First-principles data

Task: estimate the DFT (PBE) result for Ba1 O6 Sr1 Ti1 Zr1 (Pm, no. 6) (remark: doubtful: the cell and its end members may not have kept one structure).
Answer: mixing energy relative to BaSrTi$_2$O$_6$ and BaSrZr$_2$O$_6$ in the Amm2 structure 14.18 meV atom⁻¹